{"compound": "a-InZnO (In:Zn = 1:2)", "system": "Zn atom (bonded to 4 O; 3.94 Å from the defect) at an O vacancy holding two H (charge 0; as two H on metals; the missing O was bonded to 2 In and 1 Zn; nearest metals Zn at 1.8 Å, In at 1.9 Å, In at 2.4 Å, In at 3.1 Å and Zn at 3.6 Å)", "method": "LAK on r²SCAN geometries", "remark": "such values missed their lab check; a learned potential made the glass; the sign means little, as η is near 1", "⁶⁷Zn C_Q [MHz]": -25.4}
{"compound": "Nb2N (niobium nitride)", "space_group": "P-31m", "system": "gold interstitial migration", "method": "optB86b-vdW on r²SCAN geometries", "remark": "not checked against measurements; a lower, disordered structure isn't counted", "migration energy in the (001) plane [eV]": 1.01, "upper-bound activation energy for migration in three dimensions [eV]": 2.40, "dissolution energy of Au at the rate-limiting saddle point (reference: bulk gold) [eV]": 7.46}